Simulation summary

crystal & system & theory & remark & ¹⁷O quadrupole coupling C_Q (eQV_zz/h) [MHz] \\
\hline
amorphous In-Ga-Zn-O (In:Ga:Zn = 1:1:2) & O atom (bonded to 1 In, 1 Ga and 2 Zn at 1.84 to 2.33 Å), defect-free, quenched sample 8 & HSE06 on r2SCAN geometries & such values missed their lab check; a learned potential made the glass; the sign means little, as η is near 1 & -3.47 \\